Simulation summary

Pd(100)|NiO|NiO|MgO at +1.4% strain by VASP (PBE+U) -> work function 3.27 eV, ordering energy 63.3 meV, work of separation 0.811 J/m²
Ag(100)|ZnO|NiO at +2% strain by VASP (PBE+U) -> work function 3.92 eV, ordering energy 37.3 meV, film's stress 4.19 N/m, work of separation 0.326 J/m²
Ag(100)|NiO|MgO at −2% strain by our DFT code (r²SCAN) -> work function 3.00 eV, ordering energy 123 meV, work of separation 0.950 J/m²
Pd(100)/NiO/NiO stack strained by +2% by our DFT code (r²SCAN) -> work function 3.82 eV, ordering energy 106 meV, film's stress -3.33 N/m, work of separation 1.37 J/m²
Ag(100)-supported MnO/NiO bilayer (MnO outermost) by PBE+U -> work function 2.98 eV, ordering energy 40.0 meV, film's stress -6.65 N/m, work of separation 0.479 J/m²
Pt/Co3/Zn2 stack under −2.5% strain by Quantum ESPRESSO (ultrasoft) -> work function 4.49 eV
Ag(100)|NiO|NiO|NiO at +0.6% strain by PBE+U -> work function 3.63 eV, ordering energy 71.1 meV, film's stress -0.665 N/m, work of separation 0.482 J/m²
Au(100)|NiO|NiO|NiO at +0.2% strain by VASP (PBE+U) -> work function 3.94 eV, ordering energy 60.1 meV, work of separation 0.397 J/m²